Computed values

Compound & Space group & System & Theory & Remark & Result & lab value \\
\hline
trigonal AuSrSi & P3m1, trigonal & - & r²SCAN+D4+SOC & - & near-Fermi-level density of states (DOS, window half-width ≈ 0.4 eV) 0.468 states/eV per atom & - \\
tetragonal NiRu2Sc3 & P4/mmm, tetragonal & - & vdW-DF2 & - & near-Fermi-level density of states (DOS, window half-width ≈ 0.4 eV) 0.579 states/eV per atom & - \\
trigonal ordered Ga0.5Al0.5As & P-3m1, trigonal & (11-20) surface plane, d_slab = 7.5 Å & SCAN+rVV10 & doubtful: it includes the strain energy of another functional's geometry & specific surface energy 0.47 J m⁻² & - \\
chalcopyrite CuGaS2 & I-42d & - & GGA-PBEsol & - & strong-absorption onset (α = 10 μm⁻¹) 2.125 eV; R(589 nm) 32.17 %; 589 nm refractive index 3.566; extinction coefficient κ (λ = 589 nm) 0.425; 193 nm refractive index 2.510; extinction coefficient κ (λ = 193 nm) 2.232 & refractive index = 2.67 (chalcopyrite) \\
tetragonal Y5GeTe4 & I4/m, tetragonal & - & r²SCAN+rVV10 & - & near-Fermi-level density of states (DOS, window half-width ≈ 0.2 eV) 0.491 states/eV per atom & - \\
tetragonal Zr2Sb & I4/mmm, tetragonal & - & r²SCAN+SOC & - & near-Fermi-level density of states (DOS, window half-width ≈ 0.2 eV) 0.645 states/eV per atom & - \\
tetragonal AgFeSc2 & P4/mmm, tetragonal & (110) surface plane, d_slab = 8.8 Å & GGA-PBEsol & doubtful & near-Fermi-level density of states (DOS, window half-width ≈ 0.2 eV) 1.048 states/eV per atom & - \\
FePd3Au & C2/c & neutral Fe vacancy, 30-atom cell, from the pure elements & r²SCAN+rVV10 & doubtful: it includes the strain energy of another functional's geometry & defect formation enthalpy ΔHf 1.62 eV & - \\
monoclinic Sc6As5Se & C2/m, monoclinic & neutral selenium antisite on the arsenic site (site 3 of 3), supercell size: 36 atoms, reference: pure elements & r²SCAN+rVV10 & doubtful: it includes the strain energy of another functional's geometry & defect formation enthalpy ΔHf -0.68 eV & - \\
tetragonal Zr5Mg4 & I4/mmm, tetragonal & (100) surface plane, d_slab = 14.1 Å & HSE & - & near-Fermi-level density of states (DOS, window half-width ≈ 0.2 eV) 0.818 states/eV per atom & - \\
MgAlGaSnAs4 & I-4 & - & HSE & - & bulk modulus 64 GPa & - \\
monoclinic Al7Zn2Y3 & C2/m, monoclinic & zirconium substitutional on yttrium (16-fold site), on 1 of 9 sublattice sites & HSE & - & near-Fermi-level density of states (DOS, window half-width ≈ 0.4 eV) 0.319 states/eV per atom & - \\
tetragonal W4VTa3 & P4/mmm, tetragonal & (110) surface plane, d_slab = 4.5 Å & HSE & - & calculated energy gap 0.00 eV & - \\
trigonal Mo3TiS2Se6 & P3m1, trigonal & neutral missing sulfur atom (site 2 of 2), supercell size: 48 atoms & r²SCAN & - & near-Fermi-level density of states (DOS, window half-width ≈ 0.4 eV) 0.164 states/eV per atom & - \\
monoclinic Zn4Cd2MgS7 & Cm, monoclinic & neutral zinc antisite on the cadmium site (site 2 of 2), supercell size: 28 atoms & HSE & - & calculated maximum bandgap in the neighbourhood of the Fermi energy 2.974 eV; calculated HOMO-LUMO gap 2.974 eV & - \\
monoclinic ordered Mg0.5Cd0.5Te0.5S0.5 & Cm, monoclinic & - & GLLB-SC & - & me* 0.21 m0 & - \\